Simulation summary

Ho2CoIn8 (space group P4/mmm), (101) surface, ending in half a plane of In over In and Ho; r²SCAN; work function: 3.92 eV
(0001)-oriented rhombohedral CdInSbS surface (space group R3m, No. 160), Cd-terminated, with S beneath; r²SCAN+rVV10; work function: 2.85 eV
(111)-oriented cubic Pr3AlN surface (space group Pm-3m, No. 221), terminated by half a plane of N, with Pr3Al beneath; r²SCAN+rVV10; work function: 3.55 eV
(001)-oriented orthorhombic V2PdPt3 surface (space group Pmm2, No. 25), Pt-terminated, with V, Pt and Pd beneath; r²SCAN; work function: 5.08 eV